In3 La2 Zn1 [Cm] by DFT (r2SCAN) → La 5d PDOS per atom integrated over occupied states 2.3, E<sub>F</sub>-referenced center of mass of the occupied La 5d partial DOS -1.98 eV, La 4f PDOS per atom integrated over occupied states 0.1, E<sub>F</sub>-referenced center of mass of the occupied La 4f partial DOS -1.40 eV, Zn 3d PDOS per atom integrated over occupied states 9.9, E<sub>F</sub>-referenced center of mass of the occupied Zn 3d partial DOS -7.49 eV
Gd1 Ni1 Sn1 [Pnma] by DFT (r2SCAN) → Gd 5d PDOS per atom integrated over occupied states 2.2, E<sub>F</sub>-referenced center of mass of the occupied Gd 5d partial DOS -2.31 eV, Gd 4f PDOS per atom integrated over occupied states 7.1, E<sub>F</sub>-referenced center of mass of the occupied Gd 4f partial DOS -5.27 eV, Ni 3d PDOS per atom integrated over occupied states 8.9, E<sub>F</sub>-referenced center of mass of the occupied Ni 3d partial DOS -1.65 eV
As1 Cu1 Na2 [Cmcm] by DFT (r2SCAN) → Cu 3d PDOS per atom integrated over occupied states 9.8, band center ε_3d − E<sub>VBM</sub> of occupied Cu states -2.38 eV, As 4s PDOS per atom integrated over occupied states 1.7, band center ε_4s − E<sub>VBM</sub> of occupied As states -10.37 eV, As 4p PDOS per atom integrated over occupied states 4.6, band center ε_4p − E<sub>VBM</sub> of occupied As states -2.02 eV
Cl6 Cs2 Pb1 Yb1 [Fm-3m] by r2SCAN+rVV10 → Cs 5p PDOS per atom integrated over occupied states 6.0, band center ε_5p − E<sub>VBM</sub> of occupied Cs states -10.76 eV, Pb 6s PDOS per atom integrated over occupied states 1.9, band center ε_6s − E<sub>VBM</sub> of occupied Pb states -9.45 eV, Pb 6p PDOS per atom integrated over occupied states 1.0, band center ε_6p − E<sub>VBM</sub> of occupied Pb states -6.77 eV
RbTlSe5 [Cm] by r2SCAN+rVV10 → Rb 4p PDOS per atom integrated over occupied states 6.0, band center ε_4p − E<sub>VBM</sub> of occupied Rb states -10.87 eV, Tl 6s PDOS per atom integrated over occupied states 1.9, band center ε_6s − E<sub>VBM</sub> of occupied Tl states -4.91 eV, Tl 6p PDOS per atom integrated over occupied states 1.0, Se 4p PDOS per atom integrated over occupied states 4.2
B3 Ba1 Cs1 O6 [P321] by DFT (r2SCAN) → Cs 5p PDOS per atom integrated over occupied states 5.9, band center ε_5p − E<sub>VBM</sub> of occupied Cs states -6.75 eV, Ba 5p PDOS per atom integrated over occupied states 5.9, band center ε_5p − E<sub>VBM</sub> of occupied Ba states -10.27 eV, B 2p PDOS per atom integrated over occupied states 1.1, band center ε_2p − E<sub>VBM</sub> of occupied B states -4.83 eV
La15Ge9O [P63mc] by DFT (r2SCAN) → La 5d PDOS per atom integrated over occupied states 2.0, E<sub>F</sub>-referenced center of mass of the occupied La 5d partial DOS -1.77 eV, La 4f PDOS per atom integrated over occupied states 0.1, E<sub>F</sub>-referenced center of mass of the occupied La 4f partial DOS -1.31 eV, Ge 4s PDOS per atom integrated over occupied states 1.4, E<sub>F</sub>-referenced center of mass of the occupied Ge 4s partial DOS -7.84 eV
Ag2 Ga1 In1 Se4 [I-4] by r2SCAN+rVV10 → Ag 4d PDOS per atom integrated over occupied states 9.8, band center ε_4d − E<sub>VBM</sub> of occupied Ag states -3.25 eV, In 5s PDOS per atom integrated over occupied states 1.0, band center ε_5s − E<sub>VBM</sub> of occupied In states -6.33 eV, In 5p PDOS per atom integrated over occupied states 1.6, Ga 4s PDOS per atom integrated over occupied states 1.0
KPrCr2O8 [P-3m1] by DFT (r2SCAN) → K 3p PDOS per atom integrated over occupied states 6.0, band center ε_3p − E<sub>VBM</sub> of occupied K states -10.84 eV, Pr 5d PDOS per atom integrated over occupied states 1.1, band center ε_5d − E<sub>VBM</sub> of occupied Pr states -2.61 eV, Cr 3d PDOS per atom integrated over occupied states 3.9, band center ε_3d − E<sub>VBM</sub> of occupied Cr states -3.40 eV
B4 Mo3 O12 Sr1 [P1] by r2SCAN+U → Mo 4d PDOS per atom integrated over occupied states 3.9, band center ε_4d − E<sub>VBM</sub> of occupied Mo states -3.02 eV, B 2p PDOS per atom integrated over occupied states 1.0, band center ε_2p − E<sub>VBM</sub> of occupied B states -5.89 eV, O 2p PDOS per atom integrated over occupied states 5.0, band center ε_2p − E<sub>VBM</sub> of occupied O states -4.33 eV
Cd1 La2 Rh2 [P4/mbm] by DFT (r2SCAN) → La 5d PDOS per atom integrated over occupied states 2.2, E<sub>F</sub>-referenced center of mass of the occupied La 5d partial DOS -2.26 eV, La 4f PDOS per atom integrated over occupied states 0.2, E<sub>F</sub>-referenced center of mass of the occupied La 4f partial DOS -1.70 eV, Rh 4d PDOS per atom integrated over occupied states 8.5, E<sub>F</sub>-referenced center of mass of the occupied Rh 4d partial DOS -2.09 eV
F6 Ta1 V1 [R-3m] by r2SCAN+U → Ta 5d PDOS per atom integrated over occupied states 2.4, band center ε_5d − E<sub>VBM</sub> of occupied Ta states -6.04 eV, V 3d PDOS per atom integrated over occupied states 3.3, band center ε_3d − E<sub>VBM</sub> of occupied V states -1.77 eV, F 2p PDOS per atom integrated over occupied states 5.6, band center ε_2p − E<sub>VBM</sub> of occupied F states -7.63 eV